First-principles data

Compound	Case	Functional	Remark	Result
otherwise clean Si(001)-(2×1) surface	reaction PHC(CH3)3* → PC(CH3)3* + H* (decomposition of an adsorbed fragment; the group's H moves to a surface Si atom that is three or more bonds from its site, and its P atom bonds to a surface Si atom that is two bonds from its site) at the two atoms of one dimer (Si-PHC(CH3)3 and Si-H), 2.36 nm² cell	transition-state theory on RPBE//r2SCAN+rVV10	r2SCAN+rVV10 missed its lab check on barriers	log10 of k in 1/s for the activated step at a temperature of 400 °C 7.8; log10 of k in 1/s for the activated step at a temperature of 600 °C 9.0; log10 of k in 1/s for the activated step at a temperature of 800 °C 9.7; log10 of k in 1/s for the activated step at a temperature of 1000 °C 10.2
clean (001) surface of GaAs in the β2(2×4) structure	reaction PH2C(CH3)3(g) → PHC(CH3)3* + H* (dissociative adsorption; PHC(CH3)3 goes to the Ga atom and H to the As atom) at a threefold atom at the trench's edge and the dimer atom that it bears (bare Ga and bare As), 2.55 nm² cell	transition-state theory on ωB97M-V//r2SCAN+rVV10	r2SCAN+rVV10 missed its lab check on barriers	log10 k (s⁻¹) for barrier crossing from the adsorbed state, 400 °C 1.4; log10 k (s⁻¹) for barrier crossing from the adsorbed state, 550 °C 3.5; log10 k (s⁻¹) for barrier crossing from the adsorbed state, 700 °C 5.0
hydroxylated bixbyite In2O3(111), with 3.4 bridging OH per nm²	reaction O-H* + MoO2Cl2 → O-MoO2Cl* + HCl (first ligand exchange), 1.78 nm² cell	transition-state theory on RPBE//r2SCAN+rVV10	r2SCAN+rVV10 missed its lab check on barriers; a more strongly bound state lies off this path; the products lie above the transition state	log10 k (s⁻¹) for barrier crossing from the adsorbed state, 100 °C 4.9; log10 k (s⁻¹) for barrier crossing from the adsorbed state, 200 °C 6.6; log10 k (s⁻¹) for barrier crossing from the adsorbed state, 300 °C 7.7; log10 k (s⁻¹) for barrier crossing from the adsorbed state, 400 °C 8.5
Si(001)-2×1 surface with a single subsurface Ge atom beneath the reactive site, otherwise clean	reaction BH2* → BH* + H* (decomposition of an adsorbed fragment; the group's H moves to a surface Si atom that is three or more bonds from its site, and its B atom bonds to a surface Si atom that is two bonds from its site) at the two atoms of one dimer (Si-BH2 and Si-H), 2.36 nm² cell	transition-state theory on HSE06-D3(BJ)//r2SCAN+rVV10	r2SCAN+rVV10 missed its lab check on barriers; a spin crossing wasn't calculated; a structure isn't fully relaxed; the path was followed in a higher electronic state; the surface rearranged as it relaxed	log10 of k in 1/s for the activated step at a temperature of 400 °C -1.7; log10 of k in 1/s for the activated step at a temperature of 600 °C 1.9; log10 of k in 1/s for the activated step at a temperature of 800 °C 4.1; log10 of k in 1/s for the activated step at a temperature of 1000 °C 5.6
alpha-cristobalite SiO₂ (101) surface, single silanol coverage 4.9 /nm²	reaction O-H* + Mo(NtBu)2(NMe2)2 → O-Mo(NtBu)(NHtBu)(NMe2)2* (addition across a double bond), 1.63 nm² cell	transition-state theory on ωB97M-V//r2SCAN+rVV10	not checked against measurements	log10 k (s⁻¹) for barrier crossing from the adsorbed state, 100 °C 7.6; log10 k (s⁻¹) for barrier crossing from the adsorbed state, 200 °C 8.7; log10 k (s⁻¹) for barrier crossing from the adsorbed state, 300 °C 9.4; log10 k (s⁻¹) for barrier crossing from the adsorbed state, 400 °C 9.8
H/GaN(0001), with the reaction site excluded from the H coverage	reaction AlCH3(g) + NH2* → NH(AlH(CH3))* (insertion in a surface bond) at a surface Ga atom, H on three top atoms in four, a neighbouring Ga bears H, 1.05 nm² cell	transition-state theory on ωB97M-V//r2SCAN+rVV10	not checked against measurements; a higher saddle may lie on the way; the surface rearranged as it relaxed	log10 k (s⁻¹) for barrier crossing from the adsorbed state, 700 °C 1.5; log10 k (s⁻¹) for barrier crossing from the adsorbed state, 900 °C 3.5; log10 k (s⁻¹) for barrier crossing from the adsorbed state, 1100 °C 4.9
β-Si3N4(0001) with 6.0 NH2 and 6.0 NH per nm²	reaction N-Zr(C5H5)(NMe2)2* + NH3 → N-Zr(C5H5)(NH2)(NMe2)* + HNMe2 (co-reactant's ligand exchange; following N-H* + ZrCp(NMe2)3 → N-Zr(C5H5)(NMe2)2* + HNMe2; the grafted Zr is bonded to one NH of the surface), 1.50 nm² cell	transition-state theory on ωB97M-V//r2SCAN+rVV10 with a CCSD(T) cluster correction	r2SCAN+rVV10 missed its lab check on barriers	log10 k (s⁻¹) for barrier crossing from the adsorbed state, 300 °C 7.2; log10 k (s⁻¹) for barrier crossing from the adsorbed state, 400 °C 8.1
a-HfO₂ with 6.7 OH/nm²	reaction O-H* + AlMe2(OiPr) → O-AlMe(OiPr)* + CH4 (first ligand exchange), 1.19 nm² cell	transition-state theory on r2SCAN+rVV10	this method missed its lab check on barriers; one patch of a glass that a learned potential made	log10 k (s⁻¹) for barrier crossing from the adsorbed state, 100 °C 3.0; log10 k (s⁻¹) for barrier crossing from the adsorbed state, 200 °C 4.9; log10 k (s⁻¹) for barrier crossing from the adsorbed state, 300 °C 6.1; log10 k (s⁻¹) for barrier crossing from the adsorbed state, 400 °C 6.9
clean AlN(000-1)-(2×2) with Al adatoms	reaction Ga(CH3)3(g) → Ga(CH3)2* + CH3* (dissociative adsorption; Ga(CH3)2 goes to the N rest atom and CH3 to the Al adatom) at an adatom and the nearest rest atom (bare Al and bare N), 1.00 nm² cell	transition-state theory on HSE06-D3(BJ)//r2SCAN+rVV10	r2SCAN+rVV10 missed its lab check on barriers	log10 k (s⁻¹) for barrier crossing from the adsorbed state, 1100 °C 12.5; log10 k (s⁻¹) for barrier crossing from the adsorbed state, 1350 °C 12.6; log10 k (s⁻¹) for barrier crossing from the adsorbed state, 1600 °C 12.7
Mo(110) with 8.0 F per nm² on its terrace	etch step *MoOF3 + *F → MoOF4(g) (the Mo is an adatom, and takes F from the terrace), 1.12 nm² cell	transition-state theory on rev-vdW-DF2//r2SCAN+rVV10	not checked against measurements; a higher saddle may lie on the way; the products lie above the transition state; the reference surface isn't in its lowest form	log10 of the rate constant of the barrier-crossing step at 25 °C, with k in s⁻¹ -1.4; log10 of the rate constant of the barrier-crossing step at 250 °C, with k in s⁻¹ 4.5; log10 of the rate constant of the barrier-crossing step at 600 °C, with k in s⁻¹ 7.6
clean Si(001)-2×1 with one P atom just underneath the site	reaction GeH4(g) → GeH3* + H* (dissociative adsorption) at the two atoms of one dimer (bare Si and bare Si), 2.36 nm² cell	transition-state theory on r2SCAN+rVV10	this method missed its lab check on barriers	log10 k (s⁻¹) for barrier crossing from the adsorbed state, 800 °C 10.8; log10 k (s⁻¹) for barrier crossing from the adsorbed state, 1000 °C 11.0
hydroxylated α-Al2O3(0001), with 15.3 bridging OH per nm²	reaction O-H* + Mo(NtBu)2(NMe2)2 → O-Mo(NtBu)2(NMe2)* + HNMe2 (first ligand exchange), 1.37 nm² cell	transition-state theory on ωB97M-V//r2SCAN+rVV10	r2SCAN+rVV10 missed its lab check on barriers	log10 k (s⁻¹) for barrier crossing from the adsorbed state, 100 °C 0.4; log10 k (s⁻¹) for barrier crossing from the adsorbed state, 200 °C 2.7; log10 k (s⁻¹) for barrier crossing from the adsorbed state, 300 °C 4.2; log10 k (s⁻¹) for barrier crossing from the adsorbed state, 400 °C 5.3